Calculated properties

Q: What does PBEsol give for RhTaO4 [P2/c]?
A: The hole mass (harmonic mean over directions) is 1.502 m_e, the shear modulus (Hill average) is 81.64 GPa, the Young's modulus (Hill average) is 219.3 GPa, the Poisson's ratio (Hill average) is 0.343 and the longitudinal speed of sound in a polycrystal is 6.213 km/s.

Q: What does MACE-MPA-0 (machine-learned potential) give for neutral As_Cd (4-fold site) in KCd₄As₃ [R3̄m] (32-atom simulation cell, with respect to the elemental phases)?
A: The defect formation energy is 1.06 eV.

Task: estimate the PET-OMat-S (machine-learned potential) result for Co₂AgCu [R3̄m].
Answer: energy of formation 0.33 eV per atom

Q: What does PET-OMat-S (machine-learned potential) give for TiV₃(001) [Cmcm] (8.4 Å slab)?
A: The surface energy is 1.96 J/m².

Task: estimate the HSE06 result for Al_Hf in CdI2-type HfTe₂ (1 out of 9) (remark: doubtful: it includes the strain energy of another functional's geometry).
Answer: substitution energy 2.32 eV

Task: estimate the rev-vdW-DF2 result for HfTaGe(100) [P4/nmm] (9.5 Å slab).
Answer: work function 4.37 eV

Task: estimate the r²SCAN+rVV10 result for Cu substituting for Cd in Cd2GeAs4 [Pnma] (1 in 8) (remark: doubtful: it includes the strain energy of another functional's geometry).
Answer: substitution energy 0.75 eV

Task: estimate the PBEsol result for Ti₂NbAl₉ [Immm].
Answer: density of states within about 0.4 eV of the Fermi level 0.367 states/eV per atom

Task: estimate the mTASK result for neutral V_Ag (site 2 of 3) in Ca₂Ag₄Zn₃Al [P4̄m2] (30 atoms per supercell) (remark: doubtful).
Answer: density of states within about 0.4 eV of the Fermi level 0.350 states/eV per atom

Q: What does r2SCAN give for TiGeO₄(100) [I4̄m2] (7.4 Å slab)?
A: The mean distance to the nearest neighbour is 1.832 Å, the distance between the film's outermost nuclei is 5.844 Å and the shortest distance between two atoms is 1.781 Å.

Task: estimate the r2SCAN result for Cu₂GeTe₃ [Fdd2].
Answer: lattice constant a 8.476 Å, lattice constant b 25.39 Å and lattice constant c 11.96 Å

Q: What does HSE12s give for Br_Cl in a sheet of CoO₈Cl₂ (1 out of 6) (remark: doubtful)?
A: The ionization potential is 10.22 eV.